Calculated properties

formula	symmetry	case	theory	remark	result
surface reaction Al(N(CH3)2)2Cl(ads) → Al(N(CH3)2)Cl(ads) + N(CH3)2(ads) on Ni2Al3(10-11) with Al termination	-	-	optB88-vdW//rev-vdW-DF2	this method puts whole depositions too far uphill	ΔE of reaction with adsorbates at infinite separation 0.29 eV
surface step MoI4* + Si* → MoI3* + SiI* on the Si-terminated tetragonal MoSi2(112) surface carrying 16.9 preadsorbed Si per nm²	-	surface cell area 1.24 nm²	rev-vdW-DF2	this method missed its lab check on clean surfaces' barriers; the surface itself rearranges; the layer rearranges into a lower form than its reference; the layer has a lower arrangement that the search missed; the barrier may be too high, as the path starts above the reactants' lowest state	ΔE‡ from the separately adsorbed reactants 1.19 eV
β-Si3N4	P63/m	Pb on Si's site, charge -1, spin 1/2, about Cs symmetry, nucleus: Si with 4 N at 1.70 to 1.73 Å, 5.89 Å from the atom with the most spin, mean of 2 alike	HSE06	this charge is never the stable one; the isotropic part lacks core polarization	²⁹Si HFC A_xx (principal value of smallest magnitude) -8.98 MHz; middle principal silicon-29 HFC value by magnitude -9.04 MHz; ²⁹Si HF tensor principal value A_ii (largest in magnitude) -10.4 MHz
In on Hf's site near the interface of amorphous HfO2 on amorphous InGa3Zn2O8	-	0.6 Å into the amorphous HfO2 from interface 2, at a site bonded to 6 O	TASK	one site in one model; shallow levels aren't counted; includes a wider rearrangement of the stack	most stable defect charge state with the Fermi energy at the amorphous InGa3Zn2O8 valence-band edge 1 e; q at E_F = E_CBM of amorphous InGa3Zn2O8 -1 e
GaAs(110), with one OH on each top Ga and one H on each top As	-	band of the symmetric Mo-O stretch of O bonded to Mo (one mode per cell) at the reacting site after the step O-H* + MoO2Cl2 → O-MoO2Cl* + HCl, 1.4 nm² cell	rev-vdW-DF2	not checked against measurements; the product may have lower forms	IR intensity per cell from the dynamic dipole normal to the surface 16 km/mol
amorphous In-Ga-Zn oxide (In:Ga:Zn = 3:1:1)	-	In atom (bonded to 5 O; 3.35 Å from the defect) at interstitial H (charge -1; as H on metal; nearest metals Zn at 1.6 Å, Ga at 1.8 Å, In at 3.1 Å, In at 3.3 Å and In at 3.3 Å)	r2SCAN	such values missed their lab check, which had only other elements; a learned potential made the glass; usually not the lowest form at this charge	¹¹⁵In C_Q 225 MHz; EFG asymmetry parameter η 0.75
the reaction CH2NC* → CHNC* + H* on Al/Ru-terminated RuAl(110)	-	-	harmonic transition-state theory on optB88-vdW//rev-vdW-DF2	the same calculation in rev-vdW-DF2 missed its lab check on barriers; the barrier may be far too high, as the path may not begin at the reactant's lowest pose	lg(k_fwd/s⁻¹) at 200 °C 7.1; lg(k_fwd/s⁻¹) at 300 °C 8.0; lg(k_fwd/s⁻¹) at 400 °C 8.6; log10 of the backward rate constant in site⁻¹ s⁻¹ at 300 °C and unit coverages 7.2
Rh(Zr) Σ11 (113)/[1-10] symmetric tilt grain boundary, fcc Rh host with Zr at the boundary	-	1 solute atom per 0.84 nm²	r2SCAN	only its sign was checked against measurements	Rice-Wang strengthening energy per solute atom (positive = strengthening, negative = embrittling), solute left at its as-cleaved site -0.03 eV; solute-induced change in work of separation, without solute migration to a more stable surface site -0.01 J m⁻²